Computed values

The band of the rock of CH3 bonded to Si (mixed with the antisymmetric Si-C stretch of CH3 bonded to Si; the 2nd highest in wavenumber of 3 such; 2 modes per cell) at the reacting site before the step O-SiMe3* + HfCl4 → O-HfCl3* + SiMe3Cl (earlier: SiMe3(NMe2) binds at O-H and loses NMe2 as HNMe2) on hydroxylated α-cristobalite SiO₂(101) (single silanols, 4.9 OH/nm²) (1.6 nm² cell) was studied in rev-vdW-DF2 (remark: not checked against measurements), where its surface-normal component of the infrared intensity per cell equals 0.3 km/mol.